Ge1 Si2 in P-3m1, under biaxial strain of -2% in the (0001) plane by GFN1-xTB (tight binding) → frequency of the lowest Γ-point optical mode (negative values denote imaginary frequencies) 58.57 cm-1
Co2Ni2SiGe in P-6m2 by LDA (remark: doubtful: it includes the strain energy of another functional's geometry) → formation energy per atom -0.40 eV atom⁻¹
BaHfAsBi in R3m by SCAN → theoretical E_gap 0.00 eV
Co2 Ir2 Mg2 O9 in P-3c1 by r2SCAN → total magnetic moment per atom 0.13 μ_B/atom
ordered Ge1.5Si1.5N4 in R3, [0001] axis strained uniaxially by -0.75% by PET-OMAD-S (machine-learned potential) → volume 10.4 A^3/atom
B2 cobalt monoaluminide in Pm-3m, [001] axis strained uniaxially by +0.75% by PET-MAD-S 1.6 (machine-learned potential) (remark: without LO-TO splitting) → maximum zone-center phonon frequency (no LO-TO splitting) 352 cm-1
Ag1 Cs1 Mg1 Se2 in P-4m2 by WC+SOC → theoretical lowest direct bandgap 0.501 eV
hcp elemental ruthenium, ε_biax = +3% in the (10-10) plane, all other strains zero by GFN1-xTB (tight binding) → frequency of the lowest Γ-point optical mode (negative values denote imaginary frequencies) 112.4 cm-1